Computed values

SG4 predicts that Zn substituting for As (9-fold site) in CaRh6As4 [P-6m2] (1 in 12) has an electronic density of states near the Fermi level (within about 0.4 eV) of 0.489 states/eV per atom. optB88-vdW gives NiPd$_{3}$SiGe$_{3}$ [Pm] an electronic density of states near the Fermi level (within about 0.4 eV) of 0.314 states/eV per atom.